Simulation summary

[r²SCAN molecular dynamics] bare rutile TiO2(110), recoil ejection of O from the surface, kick along the outward normal to the O atom, which has 3 O-Ti bonds to the surface and lies 1.11 Å below the highest atom, 1.15 nm² cell at 0 K, one trajectory after a recoil of 11.02 eV: sphere-integrated magnetic moment on the O after 59.42 fs = 1.40 μB